{"formula": "Sr2SnBi2 intermetallic", "sg": "Cmc21, No. 36", "xc": "r2SCAN+rVV10", "density [g/cm³]": 6.59, "cohesive energy [eV/atom]": 3.26}
{"formula": "La2Ni2Ag intermetallic", "sg": "Cmmm, No. 65", "xc": "r2SCAN meta-GGA", "density [g/cm³]": 7.62, "energy above competing phases [meV/atom]": -11, "cohesive energy [eV/atom]": 4.29, "states at Fermi level [per eV per atom]": 0.79}
{"formula": "TiZn2Al intermetallic", "sg": "P4/mmm, No. 123", "xc": "r2SCAN meta-GGA", "density [g/cm³]": 5.79, "energy above competing phases [meV/atom]": -13, "cohesive energy [eV/atom]": 3.16, "states at Fermi level [per eV per atom]": 0.35}
{"formula": "Ag2GeO3", "sg": "P212121, No. 19", "xc": "r2SCAN meta-GGA", "density [g/cm³]": 6.50, "energy above competing phases [meV/atom]": 15, "cohesive energy [eV/atom]": 4.00}
{"formula": "Zr3Ni3Sb4 (zirconium nickel antimonide)", "sg": "I-43d, No. 220", "xc": "r2SCAN meta-GGA", "density [g/cm³]": 8.28, "energy above competing phases [meV/atom]": 16, "cohesive energy [eV/atom]": 4.84}
{"formula": "Ti3SiN4", "sg": "Pm-3m, No. 221", "xc": "HSE06 hybrid DFT", "density [g/cm³]": 5.06, "energy above competing phases [meV/atom]": 470}
{"formula": "HfZr3", "sg": "P63/mmc", "xc": "r2SCAN meta-GGA", "density [g/cm³]": 8.10, "energy above competing phases [meV/atom]": 34, "cohesive energy [eV/atom]": 5.85, "states at Fermi level [per eV per atom]": 0.70}
{"formula": "MgCo2", "sg": "Fd-3m", "xc": "r2SCAN meta-GGA", "density [g/cm³]": 5.94, "energy above competing phases [meV/atom]": 24, "cohesive energy [eV/atom]": 3.70, "states at Fermi level [per eV per atom]": 0.67}
{"formula": "Mg4Ag5In intermetallic", "sg": "P4/mmm, No. 123", "xc": "r2SCAN meta-GGA", "density [g/cm³]": 6.77, "energy above competing phases [meV/atom]": 18, "cohesive energy [eV/atom]": 2.54, "states at Fermi level [per eV per atom]": 0.27}
{"formula": "YAlN2 (yttrium aluminum nitride)", "sg": "Pna21, No. 33", "xc": "r2SCAN meta-GGA", "density [g/cm³]": 4.36, "energy above competing phases [meV/atom]": 183, "cohesive energy [eV/atom]": 5.93}
{"formula": "Bi2SnSe4 (bismuth tin selenide)", "sg": "R3m, No. 160", "xc": "r2SCAN+rVV10", "density [g/cm³]": 7.03, "energy above competing phases [meV/atom]": 29, "cohesive energy [eV/atom]": 3.19, "states at Fermi level [per eV per atom]": 0.01}
{"formula": "Mn5Fe5Ga2 intermetallic", "sg": "C2/m, No. 12", "xc": "r2SCAN meta-GGA", "density [g/cm³]": 7.36, "energy above competing phases [meV/atom]": 103, "cohesive energy [eV/atom]": 3.77, "states at Fermi level [per eV per atom]": 0.52}
{"formula": "NdPdBi2 intermetallic", "sg": "P4/nmm, No. 129", "xc": "r2SCAN+rVV10", "density [g/cm³]": 10.65, "energy above competing phases [meV/atom]": 27, "states at Fermi level [per eV per atom]": 0.58}
{"formula": "Hf2PdSb3 (hafnium palladium antimonide)", "sg": "P-4m2, No. 115", "xc": "r2SCAN meta-GGA", "density [g/cm³]": 10.36, "energy above competing phases [meV/atom]": 85, "states at Fermi level [per eV per atom]": 0.45}
{"formula": "BaSbSe2F", "sg": "P4/nmm, No. 129", "xc": "optB86b-vdW", "density [g/cm³]": 5.56, "energy above competing phases [meV/atom]": 31}
{"formula": "Bi6ZrO12 (bismuth zirconium oxide)", "sg": "R-3, No. 148", "xc": "HSE06 hybrid DFT", "density [g/cm³]": 8.75, "energy above competing phases [meV/atom]": 124}